Calculated properties

Ga4NP2Sb(11-20) surface (space group P3m1), slab thickness = 9.5 Å
functional: SOGGA
electron affinity χ: 3.9 eV

CuTiGe (space group I4/mmm), Ga substituting for Ge, 1 in 18
functional: r²SCAN
substitutional energy: 0.5 eV

Al3Cu2Pt3 (space group P4mm), H_i^{0}, 32-atom supercell, referenced to the pure elements
functional: optB88-vdW
remark: doubtful: it includes the strain energy of another functional's geometry
formation energy E_f: 0.7 eV

Al6P3As2Sb (space group Cm), Vac_As^{0} (site 1 of 2), 36-atom supercell, referenced to the pure elements
functional: PBEsol
formation energy E_f: 3.4 eV

BiPr2O2(101) surface (space group I4/mmm), slab thickness = 7.6 Å
functional: MACE-MPA-0 (machine-learned potential)
surface energy: 0.6 J/m^2

ordered Cd0.5Zn0.5S (space group Pmc21)
functional: Stillinger-Weber (force field)
volume per atom: 22 Å³/atom

Pd4MgBa2Sb3 (space group P-4m2), Sb_Pd^{0} (site 1 of 3), 40 atoms per supercell
functional: r²SCAN
density of states within about 0.4 eV of the Fermi energy: 0.407 states/eV per atom

Zn2HgTe3(010) surface (space group Imm2), slab thickness = 19.7 Å
functional: HSE06
calculated Eg: 1.6 eV

hexagonal WC, Pb_W, substitution level 1/18
functional: optB88-vdW
density of states within about 0.4 eV of the Fermi energy: 0.205 states/eV per atom

AlTaY(100) surface (space group P4/nmm), slab thickness = 6.1 Å
functional: vdW-DF
remark: doubtful: it includes the strain energy of another functional's geometry
surface energy: 1.7 J/m^2

GaNi2La2 (space group Cmmm), Ni_Ga^{0}, 30 atoms per supercell
functional: r²SCAN
density of states within about 0.4 eV of the Fermi energy: 0.746 states/eV per atom

RhCu5 (space group C2/m), (010) surface, 5.4 Å film
functional: GAM
work function: 4.5 eV